With HISS, we obtain for interstitial O near SiO₂ on Si-strained Si₀.₇₅Ge₀.₂₅(001) (2.4 Å from interface 1 in a-SiO₂, bonded to 2 Si for q = 0 and to 2 Si for q = -2) (remark: one site in one model; the defect moves or rebonds away from this site; its depth differs with its charge; the same calculation in HSE06 missed its lab check) an ε(0/-1) − E_VBM, Si₀.₇₅Ge₀.₂₅ of 0.25 eV and an ε(-1/-2) − E_VBM, Si₀.₇₅Ge₀.₂₅ of 1.10 eV. With TASK, we obtain for N on Si's site near the interface of pseudomorphic Si0.75Ge0.25 on Si(001) (distance from interface 1 into the Si₀.₇₅Ge₀.₂₅: 7.9 Å) (remark: one site in one model; one charge is only metastable; the same calculation in HSE06 missed its lab check) an ε(+1/0) − E_VBM, Si₀.₇₅Ge₀.₂₅ of -0.17 eV.